Si3≡C• adatom over a second-layer C near the polar-face nitrided SiO2/4H-SiC interface, 0.5 Å into the amorphous SiO2 from interface 1, the Si face, (0001), of 4H-SiC against nitrided SiO2, total charge 0, reaction: C-H → bare C + H in a nearby bond
functional: HSE06
remark: one path at one site in one model; more than one step, with one saddle converged; a lower spin state wasn't relaxed; this method missed its lab check
forward energy barrier: 5.53 eV